K3AlP2 (potassium aluminum phosphide) (C2/c) | r2SCAN | formation energy -0.5 eV per atom